compound; system; method; remark; result
orthorhombic YF3; v_F^0 (on the site with bonds of Y 2.29, Y 2.30, Y 2.30 Å), q = 0, unpaired electrons: 1; r²SCAN; not checked against measurements; energy of formation taking half the total energy of an isolated F2 molecule as the reference 6.82 eV
HfO2; neutral O vacancy (on the site with bonds of Hf 2.12, Hf 2.14, Hf 2.23, Hf 2.24 Å), polar orthorhombic, charge 0; RPA+ on r²SCAN's orbitals; this method missed its lab check; energy of formation taking half the total energy of an isolated O2 molecule as the reference 6.65 eV
ordered crystalline InGaZnO4; v_O^0 (on the site with bonds of Ga 1.89, Ga 1.89, Zn 2.00, Zn 2.34 Å), q = 0; HSE; this method missed its lab check; energy of formation taking half the total energy of an isolated O2 molecule as the reference 4.48 eV
fluorite-type BaF2; v_F^0, q = 0, unpaired electrons: 1; HSE; not checked against measurements; energy of formation taking half the total energy of an isolated F2 molecule as the reference 6.60 eV
rock-salt LiBr; v_Br^0, q = 0, unpaired electrons: 1; r²SCAN; this method missed its lab check; energy of formation taking half the total energy of an isolated Br2 molecule as the reference 4.57 eV